{"formula": "zirconium-oxygen glass (33.3 at.% Zr and 66.7 at.% O)", "case": "cobalt interstitial, site-averaged", "xc": "HSE06", "remark": "this method failed its lab check; a learned potential made the glass", "transition level above valence band (+4/+2) [eV]": 1.10, "transition level below conduction band (+4/+2) [eV]": 4.11}
{"formula": "rhombohedral Zn₂Au₄MgBa", "sg": "R3̄m", "xc": "r2SCAN", "quadrupole coupling size (Mg) [MHz]": 0.193, "highest NQR line (Mg) [MHz]": 0.058}